{"compound": "2H-BaNiO3", "space_group": "P63/mmc", "system": "Cu substituting for Ni, 1 in 6", "method": "GGA-PBEsol", "net spin magnetisation per cell [Bohr magnetons]": 1, "max. atomic spin moment m_s [Bohr magnetons]": 0.394}
{"compound": "BiCu2LaO2Se2", "space_group": "P4mm", "system": "Sb on the Se site (SbSe) (site 2 of 2), substitution level 1/8", "method": "r2SCAN meta-GGA", "remark": "doubtful", "net spin magnetisation per cell [Bohr magnetons]": 0.333, "max. atomic spin moment m_s [Bohr magnetons]": 0.041}
{"compound": "Sc2LuLaO6", "space_group": "Imm2", "system": "Mg on the Sc site (MgSc), substitution level 1/6", "method": "DD-r2SCANH", "net spin magnetisation per cell [Bohr magnetons]": 1, "max. atomic spin moment m_s [Bohr magnetons]": 0.338}
{"compound": "BeP2 (beryllium diphosphide)", "space_group": "P4_12_12", "system": "Li on the Be site (LiBe), substitution level 1/16", "method": "EV93", "remark": "doubtful", "net spin magnetisation per cell [Bohr magnetons]": 0.334, "max. atomic spin moment m_s [Bohr magnetons]": 0.041}
{"compound": "Bi3InSe6", "space_group": "Cm", "system": "Ge substituting for Bi (site 1 of 3), 1 in 9", "method": "r2SCAN+D3(BJ)", "remark": "doubtful: the moment doesn't fit the electron count, so bands are partly filled on this k-mesh", "net spin magnetisation per cell [Bohr magnetons]": 0.556, "max. atomic spin moment m_s [Bohr magnetons]": 0.099}
{"compound": "BaZrO3", "space_group": "I4/mcm", "system": "Re substituting for Zr, 1 in 6", "method": "r2SCAN meta-GGA", "net spin magnetisation per cell [Bohr magnetons]": 3, "max. atomic spin moment m_s [Bohr magnetons]": 1.651}
{"compound": "B1 cadmium(II) sulfide", "system": "W on the Cd site (WCd), substitution level 1/16", "method": "DFT-LDA", "remark": "doubtful: the moment doesn't fit the electron count, so bands are partly filled on this k-mesh", "net spin magnetisation per cell [Bohr magnetons]": 2.945, "max. atomic spin moment m_s [Bohr magnetons]": 1.772}
{"compound": "AlNiY3S7", "space_group": "P6_3", "system": "Cl on the S site (ClS) (site 3 of 3), substitution level 1/14", "method": "GGA-PBEsol", "remark": "doubtful: two programs disagree under PBEsol", "net spin magnetisation per cell [Bohr magnetons]": 3.001, "max. atomic spin moment m_s [Bohr magnetons]": 0.947}
{"compound": "Ga2Ti6C", "space_group": "Fm-3m", "system": "Si on the Ga site (SiGa), substitution level 1/8", "method": "HSE06 hybrid DFT", "remark": "doubtful", "net spin magnetisation per cell [Bohr magnetons]": 8.36}
{"compound": "MnLi2TeO6", "space_group": "C2", "system": "neutral missing Li atom (VLi) (6-fold site), 30-atom supercell", "method": "r2SCAN meta-GGA", "net spin magnetisation per cell [Bohr magnetons]": 8, "max. atomic spin moment m_s [Bohr magnetons]": 2.559}
{"compound": "VCaO2", "space_group": "C2/m", "system": "Ti on the vanadium site (Ti_{V}), substitution level 1/8", "method": "HISS", "remark": "doubtful", "net spin magnetisation per cell [Bohr magnetons]": 1}
{"compound": "epsilon-indium(II) selenide", "system": "Cu on the Se site (CuSe) (site 1 of 2), substitution level 1/16", "method": "DFT-LDA", "remark": "doubtful", "net spin magnetisation per cell [Bohr magnetons]": 0.005, "max. atomic spin moment m_s [Bohr magnetons]": 0.000}
{"compound": "HgCdS2", "space_group": "R-3m", "system": "Au on the Hg site (AuHg), substitution level 1/7", "method": "r2SCAN meta-GGA", "remark": "doubtful", "net spin magnetisation per cell [Bohr magnetons]": 0.333, "max. atomic spin moment m_s [Bohr magnetons]": 0.046}
{"compound": "Sc5Cu5O13", "space_group": "P1", "system": "Ag substituting for Cu (site 5 of 5), 1 in 10", "method": "r2SCAN meta-GGA", "net spin magnetisation per cell [Bohr magnetons]": 4, "max. atomic spin moment m_s [Bohr magnetons]": 0.601}
{"compound": "Na2CsH2F", "space_group": "Immm", "system": "neutral missing H atom (VH), 30-atom supercell", "method": "r2SCAN meta-GGA", "net spin magnetisation per cell [Bohr magnetons]": 1, "max. atomic spin moment m_s [Bohr magnetons]": 0.020}
{"compound": "SiO2 (silicon(IV) oxide)", "space_group": "P2_1", "system": "Pd on the Si site (PdSi) (site 2 of 2), substitution level 1/16", "method": "r2SCAN meta-GGA", "net spin magnetisation per cell [Bohr magnetons]": 2, "max. atomic spin moment m_s [Bohr magnetons]": 0.855}